| Compound | Case | Method | Remark | Molar reaction entropy Δ$_r$S at T = 298 K and p = 1 bar [J/(mol K)] | Zero-point vibrational energy contribution to the heat of reaction [kJ mol⁻¹] |
|---|---|---|---|---|---|
| metathesis reaction Al(CH$_3$)$_2$Cl + Al(C$_2$H$_5$)$_3$ → Al(C$_2$H$_5$)(CH$_3$)$_2$ + Al(C$_2$H$_5$)$_2$Cl in the gas phase | - | ωB97X-D3(BJ) | - | 6.7 | 0.6 |
| oxygen-transfer redox reaction PtCl2(CO)(g) + N2O(g) → PtOCl2(CO)(g) + N2(g) | - | ωB97X-D3(BJ) | - | 9.9 | -9.0 |
| metathesis reaction TiBr$_4$ + BCl$_3$ → TiBr$_3$Cl + BBrCl$_2$ in the gas phase | - | ωB97X-D3(BJ) | - | 24.1 | -0.3 |
| the gas-phase protolysis SiH2I2 + HCl → SiH2ClI + HI | - | ωB97X-D3(BJ) | - | 7.3 | -1.4 |
| vapor-phase conversion of BBr3 and AlCl3 into BBr2Cl and AlBrCl2 by exchange of ligands | - | ωB97X-D3(BJ) | - | 18.0 | 0.5 |
| gas-phase reaction CoCp(CO) + Si(OH)(CH3)(OSiH3)2 → CoH(OSi(CH3)(OSiH3)2)Cp(CO) | second reactant: a molecular model of a silanol beside a methyl; surface modeled: a low-k organosilicate | ωB97X-D3(BJ) | - | -225.4 | 4.5 |
| the gas-phase ligand exchange SiHCl3 + SiH2Cl2 → SiCl4 + SiH3Cl | - | ωB97X-D3(BJ) | - | -19.0 | -3.0 |
| gas-phase abstraction Ru(dmpd)2 + OH → Ru(CH3C(CH2)CHC(CH2)CH2)(dmpd) + H2O | dmpd: 2,4-dimethylpentadienyl | ωB97X-D3(BJ) | - | 22.8 | -2.8 |
| gas-phase ligand exchange Ru(C2H5)Cp(CO)2 + SiH2Cl2 → RuHCp(CO)2 + SiHCl2CH2CH3 | - | ωB97X-D3(BJ) | - | 7.6 | -0.4 |
| gas-phase reaction Hf(N(CH3)2)3Cp + C6H5OH → Hf(OC6H5)(N(CH3)2)3 + CpH | second reactant: a molecular model of a phenolic hydroxyl; surface modeled: an oxidised carbon mask, or a resist | ωB97X-D3(BJ) | - | 15.5 | -6.4 |
| vapor-phase conversion of MoF$_6$ to Mo(CH$_3$CH(CH$_3$)O)F$_5$ by protonolysis with CH$_3$CH(CH$_3$)OH (byproduct HF) | - | ωB97X-D3(BJ) | - | -6.4 | -6.2 |
| gas-phase protolysis Si(CH3)3(N(CH3)2) + HCl → SiCl(CH3)2(N(CH3)2) + CH4 | - | ωB97X-D3(BJ) | - | -8.6 | 9.3 |
| the gas-phase insertion MoO2Br2 + SiH2 → MoO2(SiH2Br)Br | - | ωB97X-D3(BJ) | a species has a lower, rearranged form | -142.3 | 15.0 |
| the gas-phase ligand exchange TiCl4 + AlI3 → TiCl3I + AlClI2 | - | ωB97X-D3(BJ) | - | 21.6 | 0.0 |
| the gas-phase protolysis WO2Cl2 + CH3OH → WO2(CH3O)Cl + HCl | - | ωB97X-D3(BJ) | - | -3.5 | -10.3 |
| the gas-phase oxidative addition Ir(acac) + H2O → IrH(acac)(OH) | acac: acetylacetonate | ωB97X-D3(BJ) | - | -142.1 | 1.7 |